Computed values

| formula | space group | case | theory | remark | surface energy σ [J/m2] |
|---|---|---|---|---|---|
| Ta4Rh (110) surface | I4/m | 15.1 Å thick film | r2SCAN+D3(BJ)-ATM | - | 3.80 |
| AgCu4 (100) surface | P4/nmm | 10.8 Å thick film | PET-OMAD-S (machine-learned potential) | - | 1.69 |
| Hf2MnRh | Fm-3m | (110) surface, 4.5 Å film | DFT-PBEsol | - | 2.17 |
| Ag4Al3 | Immm | (100) surface, 4.6 Å film | MACE-MPA-0 (machine-learned potential) | - | 0.89 |
| Nb2Mo3 (110) surface | P4/mmm | 4.5 Å thick film | PET-OMAD-S (machine-learned potential) | - | 2.66 |
| TiW2Mn | F-43m | (110) surface, 10.8 Å film | rMS-RPBEl | doubtful: it includes the strain energy of another functional's geometry | 2.83 |
| GdPd2In (110) surface | Fm-3m | 9.5 Å thick film | PET-OMat-S (machine-learned potential) | - | 0.76 |
| MnPdP (100) surface | P4/nmm | 9.1 Å thick film | DFT-PBEsol | - | 1.73 |
| Ba2Ta2O7 (110) surface | C2/m | 12.4 Å thick film | DFT-PBEsol | - | 0.45 |
| Hf2ZrC3 (110) surface | I4/mmm | 9.3 Å thick film | r2SCAN+SOC | doubtful: it includes the strain energy of another functional's geometry | 1.84 |
| In2NAs | Pmc21 | (110) surface, 13.5 Å film | DFT-PBEsol | - | 0.51 |
| CaNbRh2 (110) surface | P4/mmm | 4.4 Å thick film | MACE-MPA-0 (machine-learned potential) | - | 1.10 |
| Ga2Al3As4Sb (010) surface | Imm2 | 6.1 Å thick film | DFT (LDA) | doubtful: it includes the strain energy of another functional's geometry | 0.87 |
| MgCu2Zn4 (100) surface | I4/mmm | 9.5 Å thick film | hybrid DFT (HSE06) | doubtful: it includes the strain energy of another functional's geometry | 1.10 |
| SrAg3Ga | I4mm | (100) surface, 7.0 Å film | HISS | doubtful: it includes the strain energy of another functional's geometry | 0.76 |
| CsGeSbBr6 (11-20) surface | P312 | 7.2 Å thick film | PET-MAD-S 1.6 (machine-learned potential) | - | 0.05 |
| Gd2CCl (11-20) surface | R-3m | 7.3 Å thick film | DFT-PBEsol | - | 1.26 |
| HfZr4C5 (110) surface | I4/mmm | 9.3 Å thick film | hybrid DFT (HSE06) | doubtful: it includes the strain energy of another functional's geometry | 1.77 |
| zinc(II) oxide (110) surface | I4/m | 5.8 Å thick film | SevenNet-0 (machine-learned potential) | - | 0.43 |
| HfTaNb2C4 (11-20) surface | R3m | 7.9 Å thick film | r2SCAN+SOC | doubtful: it includes the strain energy of another functional's geometry | 3.43 |
| MnSn | P6/mmm | (10-11) surface, 10.6 Å film | optB86b-vdW | doubtful: it includes the strain energy of another functional's geometry | 1.72 |
| KAgInCl6 | C2 | (100) surface, 3.5 Å film | PET-OMAD-S (machine-learned potential) | - | 0.12 |
| cubic double perovskite Cs2KInCl6 (110) surface | - | 15.4 Å thick film | DFT-PBEsol | - | 0.15 |
| BaOsF6 | R-3 | (11-20) surface, 3.7 Å film | hybrid DFT (HSE06) | doubtful: it includes the strain energy of another functional's geometry | 0.18 |
| LaPdCuSn2 | P4/nmm | (100) surface, 6.7 Å film | DFT-PBEsol | - | 1.18 |
| YRh3P (100) surface | I4mm | 7.9 Å thick film | SG4 | doubtful: it includes the strain energy of another functional's geometry | 1.93 |
| SrMg2Ag2Sn2 (10-10) surface | R-3m | 5.4 Å thick film | r2SCAN+D3(BJ) | doubtful: it includes the strain energy of another functional's geometry | 1.01 |
| scandium monogermanide (101) surface | I41/amd | 7.6 Å thick film | AM05 | doubtful: it includes the strain energy of another functional's geometry | 1.54 |
| Pd8Cu3 (100) surface | C2/m | 8.3 Å thick film | DFT (LDA) | doubtful: it includes the strain energy of another functional's geometry | 2.22 |
| Ta4WMo | P4/mmm | (110) surface, 9.1 Å film | DFT-PBEsol | - | 2.83 |
| CoNi2 | P-3m1 | (0001) surface, 18.0 Å film | DFT (r2SCAN) | doubtful: it includes the strain energy of another functional's geometry | 1.94 |
| SrCa3Cu4 (11-20) surface | P3m1 | 10.4 Å thick film | hybrid DFT (HSE06) | doubtful: it includes the strain energy of another functional's geometry | 0.67 |